Computed values

Task: estimate the rev-vdW-DF2 result for an ordered monolayer of the alcohol C4H10O (R-OH → RO* + ½ H2, R = butyl) on bare Cu(100) (5.26 molecules per nm², 2 per cell) (remark: not checked against measurements).
Answer: reaction energy per molecule (from the uncoated surface and the gas, negative if favourable) -0.69 eV, reaction energy per area (from the uncoated surface and the gas, negative if favourable) -3.6 eV/nm² and work function of the uncoated surface 4.81 eV

Task: estimate the r2SCAN+rVV10 result for the reaction In-O + HCl → In-Cl + H-O of one molecule with one In-O bond in a-In2O3 (at one 2.21 Å bond chosen for a low-lying TS, where the attacked In has 5 O neighbors and the leaving O has 4 In, at 91°, 97° and 155° to the bond) (remark: a learned potential made the glass; other bonds change too; the molecule falls apart with no barrier; includes a lasting rearrangement of the glass).
Answer: zero-point correction to the reaction energy (from the free gas and the empty glass) 0.18 eV

Q: What does HSE06 on r2SCAN+rVV10 geometries give for wurtzite AlN with Be on 16.7% of the cation sites and Ti on 16.7% of the cation sites (stress-free, one quasi-random Al32Be8Ti8N48 cell) (remark: this method missed its lab check)?
A: The theoretical band gap (counting any defect levels) is 3.04 eV.

Task: estimate the HSE06 result for the complex formed by Ti incorporated on the Si sublattice and O incorporated on the C sublattice in 4H-carborundum (4H polytype, charge -1, spin 1/2, on the hexagonal site of C and the quasi-cubic site of Si, about Cs symmetry, nucleus: Ti with 1 O at 2.04 Å, 3 C at 2.07 to 2.30 Å and 1 Si at 2.61 Å, part of the defect and with the most spin) (remark: transition-metal guests' couplings missed their lab check; much of the isotropic part may be the PAW potential's error; the orbital term is left out, and may be large).
Answer: principal ⁴⁷Ti hyperfine value (smallest in size) 9.50 MHz, principal ⁴⁷Ti hyperfine value (middle in size) 12.4 MHz, principal ⁴⁷Ti hyperfine value (largest in size) 48.3 MHz and core-polarization part of the isotropic ⁴⁷Ti hyperfine coupling 47.8 MHz

Task: estimate the r²SCAN result for a metal with a share of the trapped electrons at interstitial H (charge -1; with two electrons trapped on metals) in amorphous In-Ga-Zn oxide (In:Ga:Zn = 2:2:1) (remark: such values missed their lab check, which had only other elements; a learned potential made the glass; some sites may ionize in a larger cell; some sites aren't minima in HSE06; some sites include a lasting rearrangement of the glass; most sites are probably less stable than at charge +1).
Answer: size of the quadrupole coupling C_Q of ¹¹⁵In (mean over 40 sites where that is In) 264 MHz, size of the quadrupole coupling C_Q of ¹¹⁵In (lowest of 40 sites where that is In) 114 MHz, size of the quadrupole coupling C_Q of ¹¹⁵In (highest of 40 sites where that is In) 468 MHz, scatter (1σ) of the size of the quadrupole coupling C_Q of ¹¹⁵In (over 40 sites where that is In) 83 MHz and size of the quadrupole coupling C_Q of ¹¹⁵In (mean over the 19 sites where it's bonded to 4 O) 268 MHz

Task: estimate the r2SCAN+rVV10 on r2SCAN geometries result for one impact of a neutral 50 eV Ar atom on fluorinated monoclinic HfO2(-111), with 18.3 F per nm² (incident along the normal, aimed at a point 0.1 Å from the highest Hf atom, on a line that passes 0.54 Å from F 1.8 Å above the top and 0.10 Å from Hf at the top, slab at 0 K, at the moment of the greatest force on the projectile) (remark: not checked against measurements; one trajectory, not a mean).
Answer: potential energy (relative to the slab at rest and the projectile far away) 16.62 eV

Q: What does HSE06 give for the complex formed by Li at an interstitial site and N incorporated on the O sublattice in alpha-quartz silicon(IV) oxide (lowest-energy configuration for each charge state) (remark: not checked against measurements)?
A: The lowest principal value of the elastic dipole (positive if it expands the crystal) (charge 0) is 0.7 eV, the middle principal value of the elastic dipole (positive if it expands the crystal) (charge 0) is 1.8 eV and the highest principal value of the elastic dipole (positive if it expands the crystal) (charge 0) is 4.7 eV.

Task: estimate the PBEsol on rescaled RPBE geometries result for B at an interstitial site in nickel [Fm-3m, cubic] (FM, most stable site (B with 6 nearest-neighbour Ni), referenced to α-rhombohedral B) (remark: the same calculation in RPBE missed its lab check on heats of solution).
Answer: solution energy (without zero-point energy) 0.17 eV

Task: estimate the HISS result for Zn substituting for Si near the a-SiO2/a-InGaZnO4 interface (2.3 Å into the amorphous SiO2 from interface 1, at a site bonded to 4 O, Fermi level at the VBM of amorphous InGaZnO4, against hcp Zn and Si) (remark: one site in one model; a hybrid's energy for a metal is a doubtful reference; not checked against measurements).
Answer: formation energy (charge -1) 11.17 eV and formation energy (charge -2) 14.60 eV

Task: estimate the LAK with a full core hole on r2SCAN geometries result for an O atom (neighbours Ga at 1.82 Å (which has 4 O), Ga at 1.96 Å (5 O), In at 2.04 Å (5 O)) in amorphous In-Ga-O with In:Ga = 1:5 (non-defective cell, melt-quench realization 3, spectrum broadened by 1 eV, photon energies calibrated using the experimental ZnO peak) (remark: not checked against measurements; a learned potential made the glass).
Answer: peak cross-section of the O K-edge absorption (1st of 2 peaks) 0.93 Mb and peak cross-section of the O K-edge absorption (2nd of 2 peaks) 0.90 Mb

Task: estimate the optB88-vdW//rev-vdW-DF2 result for the reaction NiCl2* → NiCl* + Cl* on Si-terminated NiSi2(111) precovered with 6.1 I per nm² (1.15 nm² cell) (remark: the same calculation in rev-vdW-DF2 missed its lab check on clean surfaces' barriers; an adsorbed state may be short-lived; further bonds break past the saddle).
Answer: reverse activation barrier from the separately adsorbed products 0.39 eV

Task: estimate the optB88-vdW//rev-vdW-DF2 result for adsorbed CH2C(CH2)NC on the Ni-terminated δ-phase Ni2Si(100) slab (lattice parameters b < a < c) with a preadsorbed SiCl coverage of 8.6 nm⁻² (surface cell area 1.05 nm²) (remark: the same calculation in rev-vdW-DF2 missed its lab check on clean surfaces; the layer has a lower arrangement that the search missed; it binds differently on the clean surface).
Answer: change in adsorption energy from the clean surface (positive if weaker) 3.19 eV

Task: estimate the HSE06 ΔSCF on r2SCAN+rVV10 geometries result for an N atom (in C8H20N2OTa; bonded to 2 C and Ta) of the adsorbed product of the step O-Ta(NtBu)(NEt2)2* + H2O → O-Ta(NtBu)(NEt2)(OH)* + HNEt2 (earlier: Ta(NtBu)(NEt2)3 binds at O-H and loses NEt2 as HNEt2) on amorphous InGaZnO4 with 6.9 OH groups/nm² (coverage 0.86 × 10¹⁴ cm⁻²) (remark: its lab check passed, but had no case like this; one small patch, and a learned potential made the glass; the surface is metastable, as it has a lower form; the product may have lower forms).
Answer: core-level N 1s binding energy (from the vacuum level of the adsorbate-free surface, calibrated to one measured line) 402.05 eV

Task: estimate the PBEsol ΔSCF on r2SCAN+rVV10 geometries result for a surface Si atom (bonded to 3 N, and to N of the adsorbate; 0.3 Å below the adsorbate-free surface's top heavy atom; one of 3 alike) beside intact adsorbed W(NtBu)2(NMe2)2 on bare β-Si3N4(0001) (coverage 0.67 per nm²) (remark: its lab check passed, but had no case like this; the surface is metastable, as it has a lower form; partly dissociated, with a bond stretched by over 18%).
Answer: core-level Si 2p3/2 binding energy (from the vacuum level of the adsorbate-free surface, calibrated to one measured line) 106.86 eV and core-level Si 2p3/2 binding-energy shift (relative to the substrate's own line) 0.14 eV

Task: estimate the r2SCAN-D4/SMD//B3LYP-D4 result for aqueous Hf-O scission with H2O2 as the etching species (no O-O cleavage, Hf(OH)F2-OHf(OH)3 cluster for HfO2) (3 additional explicit water molecules, 1 M etchant, pathway in which the metal first binds the incoming group) (remark: this method missed its lab check; in ωB97M-V/SMD it lies below a neighboring minimum, so is no barrier from that side; includes the metal's uptake of water; the metal may hold too few waters; forms with a further bridge, which can be much lower, were left out).
Answer: Gibbs energy of the second transition state relative to the separated reactants (H transfer, 25 °C) -114.9 kJ/mol

Q: What does transition-state theory on RPBE-D3(0) on r2SCAN+rVV10 geometries give for one Se atom on freestanding graphene with a single-ring hole passivated by 6 H atoms, one on each rim atom (remark: not checked against measurements; the atom probably desorbs more easily than it passes; rough, by a factor of ten or more; no tunnelling)?
A: The log10 of the rate of crossing the barrier through the sheet in s⁻¹ (from where it lands, 25 °C) is -4.9 and the log10 of the rate of crossing the barrier through the sheet in s⁻¹ (from where it lands, 400 °C) is 4.7.